Simulation summary

In-Zn-O in the amorphous phase (In:Zn at. ratio 1:5), 78 O atoms, defect-free, quenched sample 6 | r²SCAN with semicore states (remark: such values missed their lab check; a learned potential made the glass) | mean absolute ¹⁷O quadrupolar coupling constant C_Q over all sites 2.54 MHz | mean oxygen-17 quadrupolar coupling magnitude C_Q for the 8 atoms with 3 metal nearest neighbours 3.51 MHz | mean oxygen-17 quadrupolar coupling magnitude C_Q for the 69 atoms with 4 metal nearest neighbours 2.44 MHz
In-Zn-O in the amorphous phase (In:Zn at. ratio 1:2), 84 O atoms, defect-free, quenched sample 4 | LAK on r²SCAN geometries (remark: such values missed their lab check; a learned potential made the glass) | mean absolute ¹⁷O quadrupolar coupling constant C_Q over all sites 2.50 MHz | mean oxygen-17 quadrupolar coupling magnitude C_Q for the 12 atoms with 3 metal nearest neighbours 3.64 MHz | mean oxygen-17 quadrupolar coupling magnitude C_Q for the 68 atoms with 4 metal nearest neighbours 2.29 MHz | mean oxygen-17 quadrupolar coupling magnitude C_Q for the 4 atoms with 5 metal nearest neighbours 2.55 MHz
amorphous Ga2O3, 108 O atoms, defect-free, quenched sample 5 | LAK on r²SCAN geometries (remark: such values missed their lab check; a learned potential made the glass) | mean absolute ¹⁷O quadrupolar coupling constant C_Q over all sites 4.87 MHz | mean oxygen-17 quadrupolar coupling magnitude C_Q for the 6 atoms with 2 metal nearest neighbours 5.09 MHz | mean oxygen-17 quadrupolar coupling magnitude C_Q for the 94 atoms with 3 metal nearest neighbours 5.05 MHz | mean oxygen-17 quadrupolar coupling magnitude C_Q for the 8 atoms with 4 metal nearest neighbours 2.54 MHz
amorphous In-Ga-Zn oxide (In:Ga:Zn = 3:1:1), 98 O atoms, defect-free, quenched sample 5 | LAK on r²SCAN geometries (remark: such values missed their lab check; a learned potential made the glass) | mean absolute ¹⁷O quadrupolar coupling constant C_Q over all sites 3.22 MHz | mean oxygen-17 quadrupolar coupling magnitude C_Q for the 47 atoms with 3 metal nearest neighbours 4.36 MHz | mean oxygen-17 quadrupolar coupling magnitude C_Q for the 51 atoms with 4 metal nearest neighbours 2.17 MHz